| crystal | case | functional | remark | result |
|---|---|---|---|---|
| bare NiSi(010), in the setting Pnma, whose b is the shortest axis | surface Ni atom (bonded to 4 Si, and to Cl of the adsorbate; 0.2 Å above the adsorbate-free surface's top heavy atom) beside reacted SiMe2Cl2 (split into C2H6ClSi (on Ni and Si) and Cl (on Si)), coverage 0.89 per nm² | r2SCAN ΔSCF on r2SCAN+rVV10 geometries | its lab check passed, but had no case like this; the thin slab distorts; the surface is metastable, as it has a lower form; its calibration, in a metal, may not carry over; other products may be lower | BE(Ni 2p3/2) relative to the Fermi edge with single-line experimental calibration 852.83 eV |
| gaseous RuHF2⁺ | triplet, cation of: difluorohydridoruthenium | B2GP-PLYP-D3(BJ)//ωB97X-D3(BJ) | - | quintet-state electronic energy with respect to the triplet state 0.10 eV |
| regular Zn–O bond near the interface between amorphous InGaZnO₄ and amorphous HfO₂ on top of it | 0.4 Å into the amorphous HfO2 from interface 1, total charge 0, reaction: Zn-O + H2 → Zn-H + H-O | HISS | one path at one site in one model; the products have a lower arrangement; not checked against measurements | activation energy of the reverse reaction 0.48 eV |
| Si(100)-(2×1), with one H on each dimer atom | band of the symmetric Si-Cl stretch of Cl bonded to Si (mixed with the motion of the slab's own bonds; Si-Si stretch of Si bonded to three Cl and Si; one mode per cell) at the reacting site after the step Si-H* + SiCl4 → Si-SiCl3* + HCl, 1.2 nm² cell | DFT (PBEsol) | not checked against measurements; the product may have lower forms; less sure, as it couples to atoms that were held; rough, from few k-points | absolute IR intensity A per cell (E ∥ surface, both directions summed) 3.0 km/mol |